Calculated properties

When S substituting for O paired with N substituting for O in baddeleyite-type HfO₂ (defect charge -1, O sites with CN = 3 (host O–Hf 2.04–2.14 Å) and CN = 4 (host O–Hf 2.14–2.25 Å)) is calculated with DFT (r2SCAN), the QTAIM charge of a single Hf atom 1.4 Å away from the defect centre is 2.50 e, the QTAIM charge of a single O atom 2.3 Å away from the defect centre is -1.35 e, the QTAIM charge of a single Hf atom 2.8 Å away from the defect centre is 2.58 e, the QTAIM charge of a single Hf atom 3.0 Å away from the defect centre is 2.60 e, the QTAIM charge of a single O atom 3.1 Å away from the defect centre is -1.29 e and the QTAIM charge of a single Hf atom 3.1 Å away from the defect centre is 2.60 e.
We ran DD-PBE0 on HSE06 geometries on F substituting for O in rutile TiO₂ [No. 136] (charge 0, spin 1/2, about Cs symmetry, nucleus: Ti with 6 O at 1.91 to 2.03 Å, 3.54 Å from the atom with the most spin) (remark: not checked against measurements) and found that its nuclear quadrupole coupling constant C_Q of ⁴⁷Ti is -15.1 MHz.
We ran HSE06 on r2SCAN geometries on an O atom (bonded to 2 In and 1 Ga at 1.82 to 2.24 Å) in low-density a-InGaZnO₄ (ρ = 5.24 g/cm³) (pristine, quenched model 4) (remark: such values missed their lab check; a learned potential made the glass) and found that its C_Q(¹⁷O) is 5.56 MHz.
We ran harmonic transition-state theory on RPBE//rev-vdW-DF2 on the reaction cyclo[CH(O)CHCHCHCHCH]* → CHCHCHCHCHCHO* on Rh(111) and found that its log10 of the rate constant of the forward reaction in s⁻¹ at 200 °C is 4.1, its log10 of the rate constant of the forward reaction in s⁻¹ at 300 °C is 5.7, its log10 of the rate constant of the forward reaction in s⁻¹ at 400 °C is 6.9 and its log10 k_r (s⁻¹) for the reverse reaction at 300 °C is 5.1.
When an O atom (bonded to 1 In, 1 Ga and 1 Zn; 2.81 Å from the defect) at an O vacancy holding one H (charge +1; as H on metal; the missing O was bonded to 2 In, 1 Ga and 1 Zn; nearest metals Ga at 1.9 Å, Zn at 2.5 Å, In at 2.7 Å, In at 3.1 Å and In at 3.6 Å) in amorphous In-Ga-Zn oxide (In:Ga:Zn = 3:2:1) is calculated with HSE06 on r2SCAN geometries (remark: such values missed their lab check; a learned potential made the glass), the C_Q(¹⁷O) is 5.99 MHz.
When Ca-doped m-HfO₂ (P21/c), 3.12 cat% Ca, with 1.56% compensating O vacancies (polar-phase (001) in-plane lattice, ε_∥ = +1%, this phase in its lowest-energy epitaxial orientation, single quasirandom Hf₃₁CaO₆₃ supercell) is calculated with DFT (LDA) (remark: not checked against measurements), the ε_r^S (static, mean) is 17.8, the out-of-plane static permittivity at fixed strain, long axis along the film normal and twofold axis in plane is 14.7, the direction-averaged optical permittivity is 4.93, the lowest eigenvalue of the clamped static dielectric tensor is 14.5, the intermediate principal clamped static permittivity ε^S is 19.1 and the ε_max^S (static, largest principal value) is 19.6.
We ran transition-state theory on optB88-vdW//r2SCAN+rVV10 on the reaction Ru(tmm)(CO)3 → Ru(tmm)(CO)2* + CO (Ru(tmm)(CO)3 = tricarbonyl(trimethylenemethane)ruthenium) at a full inhibitor layer of bis(dimethylamino)dimethylsilane (bound by SiMe2(NMe2)2 + H* → SiC4H12N* + C2H7N; 2.0 per nm²) on OH- and NH-terminated β-Si₃N₄(0001) (6.0 OH/nm², 6.0 NH/nm²) (in-plane cell area 1.50 nm², pressure of the gas 10 Pa) (remark: not checked against measurements; from a constrained structure, not a true saddle; the slab has a lower form; with estimated vibrations) and found that its log10 of the rate constant from the adsorbed state in s⁻¹ at 250 °C is -21.8.
We ran DFT (r2SCAN) on a Zn atom (bonded to 5 O; 3.90 Å from the defect) at an O vacancy holding one H (charge -1; as H on metal; the missing O was bonded to 2 In and 1 Zn; nearest metals In at 1.6 Å, In at 2.1 Å, In at 2.2 Å, Zn at 2.6 Å and Zn at 3.1 Å) in amorphous indium gallium zinc oxide with an atomic ratio of In:Ga:Zn = 3:1:1 (remark: not checked against measurements; a learned potential made the glass; it may ionize in a larger cell; metals trap two of the electrons, and in HSE06 such forms are almost never as stable as charge +1; without the cell's charged background, about 0.2 eV higher per unit of positive charge; with the core hole its sign may differ) and found that its initial-state Zn 1s binding energy relative to the average for zinc in the defect-free film is -0.12 eV and its initial-state ΔBE(Zn 1s) vs. the same atom without the defect is 0.02 eV.
We ran scalar-relativistic Hartree-Fock on an isolated pair of neutral Se and In atoms (lowest electronic state found, classical scattering by the repulsive part of the potential, by centre-of-mass energy) (remark: not checked against measurements) and found that its momentum transfer cross-section σ_mt at a collision energy of 100 eV is 4.73 Å², its momentum transfer cross-section σ_mt at a collision energy of 300 eV is 3.02 Å², its momentum transfer cross-section σ_mt at a collision energy of 1000 eV is 1.70 Å² and its momentum transfer cross-section σ_mt at a collision energy of 3000 eV is 0.883 Å².
We ran DFT (r2SCAN) on Nb substituting for Zn in wurtzite ZnO [No. 186] (net charge +3 e) and found that its average net Bader charge of 4 oxygen atoms at a distance of 1.9 Å from the defect centre is -1.21 e, its QTAIM charge of a single O atom 2.2 Å away from the defect centre is -1.30 e, its average net Bader charge of 3 zinc atoms at a distance of 3.2 Å from the defect centre is 1.28 e, its average net Bader charge of 7 zinc atoms at a distance of 3.4 Å from the defect centre is 1.28 e and its QTAIM charge of a single Zn atom 5.4 Å away from the defect centre is 1.23 e.
When CaPdSn [Pnma] (r2SCAN structure, axes b < a < c) is calculated with DFT (r2SCAN), the G/A (ballistic) across (001) is 0.387 ×10¹⁵ S/m², the G/A (ballistic) across (100) is 0.281 ×10¹⁵ S/m², the G/A (ballistic) across (010) is 0.400 ×10¹⁵ S/m², the G/A (ballistic) across (110) is 0.370 ×10¹⁵ S/m², the G/A (ballistic) across (101) is 0.363 ×10¹⁵ S/m² and the G/A (ballistic) across (011) is 0.418 ×10¹⁵ S/m².
When H trapped at a vacancy of N in Ta2N [P-31m] (the lowest of the inequivalent N sites, H next to 6 Ta) is calculated with RPBE on rescaled r2SCAN geometries (remark: not checked against measurements), the vacancy trapping energy of interstitial hydrogen neglecting zero-point energy (positive when trapping is favorable) is 0.61 eV and the trapping energy of interstitial hydrogen at the vacancy (positive if trapping is favourable, including r2SCAN zero-point energy) is 0.61 eV.
When cyclo[CH(SiCl₃)CHCHCHCH] adsorbate on the Si-terminated (110) surface of Mo₃Si is calculated with rev-vdW-DF2, the ΔZPVE on adsorption is -0.01 eV, the net Bader charge of the adsorbate is -0.71 e, the ΔΦ_ads at an area of 1.35 nm² per adsorbate is 0.15 eV and the top harmonic vibrational frequency of the adsorbed species is 3103 1/cm.
When octafluorocyclobutane adsorbed on amorphous Al2O3 with 7.2 OH per nm² (0.90 intact molecules per nm²) is calculated with r2SCAN+rVV10 (remark: one small patch, and a learned potential made the glass; the surface is metastable, as it has a lower form; a bond of the surface opens), the distortion energy of the surface on adsorption is 0.02 eV, the adsorbate preparation energy is 0.03 eV, the adsorbate-surface interaction energy relative to the deformed fragments is -0.81 eV and the nonlocal vdW term of the adsorption energy is -0.39 eV.
When gaseous InCl2(NEt2) (name: dichloro(diethylamido)indium) is calculated with binary-encounter-Bethe (BEB) theory on Hartree-Fock orbitals with an ωB97M-V threshold (remark: not checked against measurements), the total electron impact ionisation cross-section at 70 eV is 22.1 Å², the total electron impact ionisation cross-section at 100 eV is 21.6 Å², the total electron impact ionisation cross-section at 200 eV is 17.3 Å², the total electron impact ionisation cross-section at 500 eV is 10.3 Å² and the total electron impact ionisation cross-section at 1000 eV is 6.30 Å².
When GaN [P63mc] (wurtzite structure, in hydrostatic tension) is calculated with DFT (r2SCAN), the minimum Ga–N distance at maximum stress among atoms that are neighbors in the unstrained crystal is 2.17 Å and the longest Ga-N distance at maximum stress among pairs that are neighbours in the undeformed lattice is 2.27 Å.
We ran ωB97M-V/SMD//B3LYP-D4 on the aqueous cleavage of the Si-O bond of Si(OH)2-O in the ring Si(OH)2O(SiH2O) (a cluster model of strained SiO2) by HF (3 further explicit waters, etchant at 1 mol/L, associative path) (remark: this method missed its lab check) and found that its gas-phase ΔE_el part of the activation Gibbs energy at 25 °C is -12.0 kJ mol⁻¹, its continuum solvation component of the Gibbs free energy barrier at 25 °C is -13.4 kJ mol⁻¹, its zero-point correction to the Gibbs free energy barrier at 25 °C is 4.3 kJ mol⁻¹, its ΔH_therm contribution to ΔG‡(25 °C) is -0.9 kJ mol⁻¹ and its entropic barrier −TΔS‡ at 25 °C is 51.8 kJ mol⁻¹.
We ran LAK on r2SCAN geometries on an O atom (neighbours Zn at 1.95 Å (which has 4 O), In at 2.11 Å (5 O), In at 2.15 Å (5 O), In at 2.22 Å (6 O); 3.22 Å from the defect) at an O vacancy (charge +1; the missing O was bonded to 2 In, 1 Ga and 1 Zn; nearest metals In at 1.9 Å, Zn at 2.2 Å, In at 2.4 Å, Ga at 2.6 Å and Ga at 3.7 Å) in amorphous indium gallium zinc oxide with an atomic ratio of In:Ga:Zn = 2:3:1 (remark: a learned potential made the glass; it may ionize in a larger cell; this form is never the stable one in HSE06) and found that its s-projected atomic spin population (PAW sphere) is 0.006 electrons and its n_p↑ − n_p↓ within the atomic PAW sphere is 0.045 electrons.
When a free-standing (100) slab of tetragonal (P42/nmc) Hf₀.₅Zr₀.₅O₂ with 8 cation layers (Miller indices referred to a 3.6 × 3.6 × 5.2 Å cell, alternating Hf and Zr planes, under -1.5% biaxial strain, clean surfaces) is calculated with r2SCAN+rVV10 (remark: this method missed its lab check; the film left that phase as it relaxed, and what it became depends on the search), the surface relaxation of the metal-layer spacing d_1,2 compared with the bulk crystal (first layer outermost, mean of both surfaces) is -32.9 %, the surface relaxation of the metal-layer spacing d_2,3 compared with the bulk crystal (first layer outermost, mean of both surfaces) is 35.8 %, the surface relaxation of the metal-layer spacing d_3,4 compared with the bulk crystal (first layer outermost, mean of both surfaces) is -24.4 % and the surface relaxation of the metal-layer spacing d_4,5 compared with the bulk crystal (first layer outermost, mean of both surfaces) is 29.5 %.
When the reaction H₂O + GeH(OH)(GeH₃)₂ → H₂ + Ge(OH)₂(GeH₃)₂ in aqueous solution (1 molar in pure water, molecules treated as undissociated, explicit solvent omitted) is calculated with ωB97M-V/SMD//B3LYP-D4 (remark: checked against only a few measurements), the free-energy change ΔG from reactants to products at 25 °C is -18.6 kJ mol⁻¹ and the electronic reaction energy is -5.8 kJ mol⁻¹.
When a Cl atom (bonded to Si of the surface; Cl-surface Si 2.07 Å) of reacted Cl2 (split into 2 × Cl (on Si)) on Cl/Si(100)-(2×1) (1 ML, one Cl per dimer atom) (surface coverage 0.85 nm⁻²) is calculated with HSE06 ΔSCF on r2SCAN+rVV10 geometries (remark: not checked against measurements; other products may be lower), the Cl 2p3/2 CLS vs. Cl-bonded Cl in gas-phase Cl₂ is -2.94 eV.
We ran LDA on r2SCAN+rVV10 geometries on a free-standing (112) slab of tetragonal (P42/nmc) ZrO₂ with 8 cation layers (Miller indices referred to a 3.6 × 3.6 × 5.2 Å cell, 1 H₂O adsorbed per 37 Å² surface cell on each side) (remark: not checked against measurements; it may have no barrier to the lower form; sensitive to the arrangement of H; only metastable) and found that its absolute difference in E_vac between the top and bottom surfaces is 0.01 eV.
We ran RPBE//rev-vdW-DF2 on H atom transfer from adsorbed CH₃NH₂ to the Si-terminated NiSi₂(111) surface, leaving CH₃NH* and found that its barrier height from the adsorbed reactant to the transition state is 0.99 eV and its saddle-point energy with respect to the gaseous reactant is 0.50 eV.
We ran DFT-PBEsol on wurtzite AlN with Ca on 8.33% of the cation sites and Ti on 8.33% of the cation sites ((0001) film at -3% biaxial strain, one quasi-random Al40Ca4Ti4N48 cell) (remark: the same calculation in r2SCAN+rVV10 missed its lab check) and found that its thickness coupling coefficient kt² is 3.4 %.
When gas-phase ligand exchange between PtCl₂(CO)₂ and Zn(C₂H₅)₂ to form Pt(C₂H₅)Cl(CO)₂ and Zn(C₂H₅)Cl is calculated with PBE0-D3(BJ)//ωB97X-D3(BJ) (remark: not checked against measurements), the enthalpy of the singlet transition state relative to the separated reactants at 298 K is 17.5 kJ mol⁻¹.
When the gas-phase reaction Al(guan)3 → Al(guan)2 + guan (guan: N,N'-diisopropyl-2-dimethylamidoguanidinato) is calculated with a collision-limit estimate on ωB97M(2)//PBE0-D3(BJ) (remark: not checked against measurements), the log10 of the upper limit to the high-pressure-limit rate constant (s⁻¹) at 200 °C is -25.3, the log10 of the upper limit to the high-pressure-limit rate constant (s⁻¹) at 300 °C is -16.9 and the log10 of the upper limit to the high-pressure-limit rate constant (s⁻¹) at 400 °C is -11.1.
We ran HSE06 + Boltzmann transport with a constant mean free path on Nb₅Se₄ [No. 87] (structure optimized with r2SCAN) (remark: the same calculation in r2SCAN missed its lab check) and found that its n_H(295 K) from the magnitude of the mean Hall coefficient is 2.51 ×10²² cm⁻³ and its Hall mobility at 295 K normalized to a 1 nm mean free path is 1.08 cm² V⁻¹ s⁻¹.
When HCOOH adsorbed on methylated a-SiO₂ slab modeling SiOCH, bearing 2.8 Si-CH₃ groups and 1.4 OH groups per nm² (1.45 nm² surface unit cell) is calculated with r2SCAN+rVV10 (remark: one patch of a glass that a learned potential made; the slab may have a lower form), the adsorption-induced change in cell dipole moment, positive with the positive end outward is -0.09 e Å, the ZPVE contribution to the adsorption energy is 0.06 eV and the harmonic ΔS of adsorption at 250 °C and 1 bar is -159 J/(mol K).
When a surface Mo atom (bonded to 10 Mo, and to 2 C of the adsorbate; 0.1 Å above the adsorbate-free surface's top heavy atom; one of 2 alike) beside intact adsorbed Pt(MeCp)Me3 on pristine Mo(110) (surface coverage 0.89 nm⁻²) is calculated with r2SCAN on r2SCAN+rVV10 geometries (remark: partly dissociated, with a bond stretched by over 18%), the initial-state Bader charge of Mo (no core hole) is 0.24 e, the Bader charge on Mo in the core-hole state, including the charge of the hole is -0.21 e and the peak-to-peak variation of the initial-state molybdenum 3d5/2 shift among like atoms is 0.18 eV.
When oxygen interstitial (O_i) in amorphous In-Zn oxide with In:Zn = 1:1 (peroxide-type site, coordination in charge state 0: O_a (Zn 2.02 Å, In 2.24 Å), O_b (In 2.19 Å, In 2.32 Å), Fermi level: CBM, reference: ½O₂) is calculated with hybrid DFT (HSE06) (remark: a learned potential made the glass; not checked against measurements, and a related check on crystals missed; a single hole may be bound too weakly; one site in one model; includes a lasting rearrangement of the glass), the E^f (q = -1) is 0.61 eV.
When an isolated neutral Ne–W atom pair (lab energies for Ne on stationary W, classical scattering off the repulsive wall of the lowest electronic state found) is calculated with scalar-relativistic r2SCAN (remark: not checked against measurements), the nuclear stopping cross section per target atom at a projectile energy of 111 eV is 65.3 eV Å², the nuclear stopping cross section per target atom at a projectile energy of 333 eV is 116 eV Å², the nuclear stopping cross section per target atom at a projectile energy of 1110 eV is 204 eV Å² and the nuclear stopping cross section per target atom at a projectile energy of 3329 eV is 305 eV Å².
We ran PBE0-D3(BJ)//ωB97X-D3(BJ) on the gas-phase reaction e + PbI₄ → PbI₃ + I⁺ + 2e (remark: not checked against measurements) and found that its thermochemical onset at 0 K is 11.92 eV.